DFT results

Task: estimate the LAK with a full core hole on r2SCAN geometries result for an O atom (neighbours Ga at 1.85 Å (which has 4 O), Zn at 2.11 Å (4 O), Zn at 2.14 Å (4 O), In at 2.17 Å (6 O)) in amorphous InGaZnO4 (a-InGaZnO4) (defect-free, quenched sample 2, 1 eV broadening, energy scale calibrated to ZnO's measured peak) (remark: such values missed their lab check; a learned potential made the glass).
Answer: O K-edge absorption onset at a cross section of 0.25 Mb 532.59 eV, normalized first moment of the O K-edge XAS spectrum over 528–548 eV 538.10 eV, O K-edge XANES peak energy (peak 1 of 2) 534.3 eV and photon energy of O K-edge absorption peak 2 of 2 538.0 eV